First-principles data

| Compound | Symmetry | Theory | Result |
|---|---|---|---|
| Y3Pd2Al9 | Immm | DFT (r2SCAN) | nearest-neighbour bond length d(Pd–Al) 2.54 Å; Al–Al nearest-neighbor distance 2.61 Å; nearest-neighbour bond length d(Y–Al) 3.10 Å |
| Al4Ga3V2 | C2/m, no. 12 | DFT (r2SCAN) | nearest-neighbour bond length d(V–Ga) 2.61 Å; Ga–Ga nearest-neighbor distance 2.62 Å; Al–Al nearest-neighbor distance 2.64 Å |